Computed values

With r2SCAN with HSE06 band edges, we obtain for Pt2Sn3 on ZnO(0001) (remark: this method failed its lab check) an n-type Schottky barrier height of -0.10 eV and a p-type Schottky barrier height of 2.60 eV.

Calculations on hexagonal MoP(0001)/orthorhombic Ag2GeS3(010) with r2SCAN+rVV10 with HSE06 band edges (remark: this method failed a lab check: a barrier's change between two metals on one substrate) yield an n-type Schottky barrier height of 0.67 eV and a p-type Schottky barrier height of 0.95 eV.